Calculated properties

rev-vdW-DF2 predicts that CHOH on ruthenium(0001) with a chd precoverage of 1.3 per nm² (1.59 nm² cell, chd: 1,3-cyclohexadiene) (remark: an adsorbed state may be short-lived; the search may have missed a lower arrangement of the layer) has a shortest bond from adsorbate C to surface Ru of 2.06 Å, a shortest bond from adsorbate O to surface Ru of 2.23 Å, a C-H bond length within the adsorbate of 1.10 Å, a C-O bond length within the adsorbate of 1.50 Å and a O-H bond length within the adsorbate of 0.98 Å.
r2SCAN with HSE06 band edges predicts that an Ir_Hf center in tetragonal hafnium oxide (remark: spin-orbit coupling matters here, and is left out; less sure for a partly filled d or f shell; an unsure finite-size correction; the host's gap may be too narrow) has a transition level above valence band (+7/+6) of 0.97 eV and a transition level below conduction band (+7/+6) of 5.40 eV.
r²SCAN predicts that phosphorus-doped InAs (F-43m) with a dopant concentration of 2.8×10²⁰ atoms/cm³ (1.56% of the arsenic replaced) (ordered neutral dopants, r2SCAN+rVV10 lattice parameters of the pristine host, spin-orbit coupling neglected) (remark: not checked against measurements) has a shift of the valence band edge on doping (aligned at the host's cores) of -0.005 eV, a spectral weight kept by the valence band edge of 100 %, a share of the valence band edge on P of 0.9 %, a shift of the conduction band edge on doping (aligned at the host's cores) of -0.001 eV, a spectral weight kept by the conduction band edge of 100 % and a share of the conduction band edge on P of 0.7 %.
r²SCAN predicts that brittle cleavage along a (100) sheet of Ga solutes occupying Cu lattice sites in copper (Fm-3m, no. 225) (Γ_Ga = 3.92 nm⁻² (1 per 4 primitive 2D cells), cell charge q = 0, cleaved between atomic planes spaced by 1.79 Å) has a traction (at a rigid opening of 0.25 Å) of 16.9 GPa, a traction (at a rigid opening of 0.45 Å) of 21.5 GPa, a traction (at a rigid opening of 0.55 Å) of 21.7 GPa, a traction (at a rigid opening of 0.65 Å) of 21.6 GPa, a traction (at a rigid opening of 0.9 Å) of 18.9 GPa and a traction (at a rigid opening of 1.4 Å) of 11.4 GPa.
r2SCAN ΔSCF on r2SCAN+rVV10 geometries gives an N atom (bonded to 2 C and Ti, and to Ga of the surface; one of 2 alike) of intact adsorbed Ti(NMe2)4 on bare GaN(10-10) (coverage 1.01 per nm²) (remark: its lab check passed, but had no case like this; partly dissociated, with a bond stretched by over 18%) a core-level N 1s binding energy (from the vacuum level of the adsorbate-free surface, calibrated to one measured line) of 403.54 eV, a core-level N 1s binding-energy shift (relative to the substrate's own line) of 1.75 eV, an initial-state part of the N 1s shift (relative to the substrate's own line) of 0.91 eV and a final-state (screening) part of the N 1s shift (relative to the substrate's own line) of 0.84 eV.
HSE gives N on O's site next to a vacancy of Al in rhombohedral LaAlO3 (R-3c) (in its lowest form at each charge) (remark: rough, as the host's stress is far from linear; the supercell may bias an open shell's anisotropy; not checked against measurements) a slope of the formation energy with tensile biaxial strain in the (001) plane (charge +1, Fermi level at the valence band top) of -129 meV/%, a slope of the formation energy with tensile strain under uniaxial stress along [100] (charge +1, Fermi level at the valence band top, minimum over orientations) of -98 meV/% and a slope of the formation energy with tensile strain under uniaxial stress along [100] (charge +1, Fermi level at the valence band top, maximum over orientations) of 15 meV/%.
r²SCAN gives an In atom (bonded to 6 O; 3.84 Å from the defect) at interstitial H (charge +1; as a hydroxyl; nearest metals Zn at 2.3 Å, In at 2.6 Å, In at 2.7 Å, In at 2.7 Å and In at 2.8 Å) in amorphous In-Zn oxide (In:Zn = 2:1) (remark: such values missed their lab check, which had only other elements; a learned potential made the glass; the structure isn't a minimum in HSE06) a quadrupole coupling C_Q of ¹¹⁵In of -176 MHz and a field-gradient asymmetry η of 0.68.
r2SCAN ΔSCF gives the Si_B–V_N pair in hexagonal boron nitride (at the measured lattice, charge -2, atom: N with 2 B at 1.42 Å and 1 Si at 1.96 Å, 2.0 Å from the defect) (remark: such values missed their lab check) a core-level N 1s binding-energy shift (relative to the perfect crystal) of -3.10 eV, an initial-state part of the N 1s shift (relative to the perfect crystal) of -2.70 eV and a final-state (screening) part of the N 1s shift (relative to the perfect crystal) of -0.40 eV.